[PBEsol] isolated Nb adatom at the B-type step (triangular microfacet) on Pt(111) (remark: the same calculation in r2SCAN+rVV10 missed its lab check on barriers; the adatom is metastable, as it's lower once it enters or rearranges the surface): upper-terrace diffusion barrier (hopping) = 0.207 eV, Ea for hopping along the step foot = 0.667 eV, step-descent barrier by hopping, from the upper step edge = 0.881 eV, step-edge (Ehrlich–Schwoebel) barrier for interlayer hopping, descent saddle minus terrace saddle = 0.899 eV, step-descent barrier by exchange, from the upper step edge = 0.088 eV, additional step-edge barrier for exchange descent, taken as descent saddle energy minus terrace saddle energy = 0.105 eV